The point defect Cu_Fe (next to 8 Pd and 4 Pt) in Fe2Pt3Pd3 [P4mm] (25% Cu-doped) was studied in PBE, where its density of states N(E) averaged over approximately EF ± 0.4 eV equals 1.009 states/eV per atom, its spin polarisation near the Fermi level equals -25.71 %, its total spin magnetic moment of the cell equals 12.86 μB and its largest local magnetic moment (spin contribution) equals 3.266 μB.